Ba2LaAl2P4 [C2/m] | r2SCAN+rVV10 | ε$_{1}$ at 633 nm 9.7 | imaginary part of the dielectric function at 633 nm 3.1
Ir$_{3}$Rh$_{2}$Ba$_{2}$B$_{4}$ [Fmmm, no. 69] | r2SCAN | ε$_{1}$ at 633 nm 3.1 | imaginary part of the dielectric function at 633 nm 16
GaZrHf [Fmmm, no. 69] | r2SCAN | ε$_{1}$ at 633 nm 1.0 | imaginary part of the dielectric function at 633 nm 15
Ga$_{2}$Cu$_{2}$MgSr [P$\bar{3}$m1, no. 164] | r2SCAN | ε$_{1}$ at 633 nm -2.0 | imaginary part of the dielectric function at 633 nm 20